DFT results

Crystal  Case  Theory  Remark  Result
isolated slab with 6 metal-atom layers built from bulk ferroelectric Pca21 ZrO2 in the (001) orientation  polar axis c, 1×2 cell, with 2 × (OH⁻ added on the positive face and H⁺ added on the negative face), doped with 2 Sc for Zr and 1 O vacancy per 53 Å² cell, dopants in the outermost cation layer at the polarization's negative face  PBEsol on r2SCAN+rVV10 geometries  not checked against measurements  Sc substitution energy, bixbyite-structure Sc2O3 consumed and monoclinic ZrO2 produced -0.192 eV per Sc
(0001)-cut slab of B4 (wurtzite, P63mc) GaN with 7 cationic layers and vacuum on both sides  2×2 cell, with 3 × (OH⁻ added on the positive face and H⁺ added on the negative face), doped with 1 Sc for Ga per 35 Å² cell, dopants in the outermost cation layer at the polarization's positive face  one-shot HSE06 on r2SCAN+rVV10 orbitals and geometries  not checked against measurements  solution energy (taking up rock-salt ScN and giving off wurtzite GaN) -0.922 eV per Sc